Simulation summary

Formula & Case & Functional & Remark & Result \\
\hline
layer of O adatoms on the Si-terminated (10-12) surface of NbSi2 & 1.53 nm² of surface per periodic cell & optB88-vdW//rev-vdW-DF2 & not checked against measurements & mean formation energy per adsorbate at 0.7 per nm², against O2(g) -4.00 eV \\
layer of SiF adsorbed on the silicon/titanium-terminated (131) face of TiSi2 in the C54 structure (indexed with a < b < c) & 1.11 nm² of surface per periodic cell & RPBE//rev-vdW-DF2 & not checked against measurements; at best metastable in rev-vdW-DF2 & E_f/adsorbate (mean) at 0.9 per nm², gas references HF, SiH4 and H2 -1.52 eV \\